formula & space group & case & theory & remark & result \\
\hline
Mg2PtAg3O6 & - & (010) film, about 14 Å thick ({11-20} on the underlying hexagonal axes) & DFT (LDA) & - & work function φ 5.00 eV \\
Ti$_{3}$Zr$_{3}$Ge$_{2}$Si & No. 157 & neutral Ti vacancy, 27-atom cell & DFT (r2SCAN) & - & density of states N(E) averaged over approximately E$_{F}$ ± 0.4 eV 0.778 states/eV per atom \\
(0 0 1)-oriented VK$_{2}$Br$_{6}$ surface & No. 12 & 11.8 Å film & vdW-DF2 & - & ionisation energy 5.69 eV \\
TaRbSBr$_{4}$ & No. 5 & neutral Br vacancy (3-fold site), 28-atom cell & DFT (LDA) & doubtful: the moment doesn't fit the electron count, so bands are partly filled on this k-mesh & net magnetic moment of the simulation cell (spin only) 0.869 μ_B; highest spin magnetic moment among all atomic sites 0.424 μ_B \\
Ga$_{2}$PdCaGe & No. 107 & neutral antisite Ca on the Pd sublattice, 25-atom cell & hybrid DFT (HSE06) & - & density of states N(E) averaged over approximately E$_{F}$ ± 0.4 eV 0.235 states/eV per atom \\
cadmium hexafluorozirconate (CdZrF$_{6}$) & No. 225 & neutral F self-interstitial, 32-atom cell & vdW-DF & - & net magnetic moment of the simulation cell (spin only) 1 μ_B; highest spin magnetic moment among all atomic sites 0.828 μ_B \\
Zn$_{2}$CdS$_{3}$ & No. 160 & neutral Zn vacancy (site 1 of 2), 24-atom cell & DFT (r2SCAN) & - & average displacement of first-nearest-neighbor atoms away from the defect site -0.016 Å; maximum displacement of a host atom from its unrelaxed position 0.216 Å \\
Ti$_{3}$Te$_{4}$ & - & thin (110)-oriented layer, about 7 Å thick, with Se for the outermost Te & hybrid DFT (HSE06) & - & net magnetization 0.29 Bohr magnetons per atom \\
antiperovskite Co$_{3}$MgC & - & - & hybrid DFT (HSE06) & - & density of states N(E) averaged over approximately E$_{F}$ ± 0.4 eV 0.479 states/eV per atom; spin polarization around the Fermi energy -79.40 %; highest spin magnetic moment among all atomic sites 1.920 μ_B \\
PtBa$_{2}$LiO$_{6}$ & No. 225 & neutral Li vacancy, 40-atom cell, from the pure elements & optB88-vdW & doubtful: it includes the strain energy of another functional's geometry & formation energy 4.94 eV \\
Mg$_{3}$CaO$_{4}$ & No. 47 & substitutional F impurity at the O site (site 2 of 3), 1 in 16 & hybrid DFT (HSE06) & - & computed largest E$_{g}$ near the Fermi energy 4.993 eV; computed HOMO-LUMO gap 0.000 eV \\
(10$\bar{1}$1)-oriented Zr$_{2}$Mg surface & No. 12 & 5.5 Å film & hybrid DFT (HSE06) & - & work function φ 3.48 eV \\